Computed values

Task: estimate the PBEsol ΔSCF on r²SCAN+rVV10 geometries result for a C atom (bonded to H, 2 C and Mg; one of 10 alike) of intact adsorbed MgCp2 on Si(100)-(2×1), with one OH and one H on each dimer, and every OH on the same side of the row (coverage 0.85 per nm²) (remark: its lab check passed, but had no case like this).
Answer: C 1s XPS binding energy referred to the vacuum level of the surface before adsorption and calibrated to a single measured peak 288.32 eV

Q: What does r²SCAN + a Boltzmann size-effect model give for NiZnSb in F4̄3m (no grain boundaries, completely diffuse surface scattering, orientation average) (remark: not checked against measurements; its bulk resistivity comes from a calculation that missed its lab check)?
A: The ρ_film (5 nm, 295 K) is 17.0 μΩ cm, the ρ_film (10 nm, 295 K) is 12.5 μΩ cm, the ρ_film (20 nm, 295 K) is 10.0 μΩ cm and the ρ_film (50 nm, 295 K) is 8.56 μΩ cm.

Task: estimate the ωB97M-V//ωB97X-D3(BJ) result for gaseous TiCp⁻ (triplet, anion of: (cyclopentadienyl)titanium) (remark: the singlet is spin-contaminated, so the true gap is probably about twice this; a ground state's spin is unsure).
Answer: ΔE_elec(singlet − triplet) 0.38 eV

Task: estimate the HSE06 on r²SCAN+rVV10 geometries result for a free-standing (101) film of 2 cation layers cut from tetragonal (P42/nmc) HfO2 (indexed on a 3.6 × 3.6 × 5.2 Å cell, with 4 H2O taken up on each face per 45 Å² cell) (remark: this method missed its lab check; it may have no barrier to the lower form; sensitive to the arrangement of H; only metastable; the k-mesh can miss a band edge).
Answer: average bulk-referenced IP of the two surfaces 6.60 eV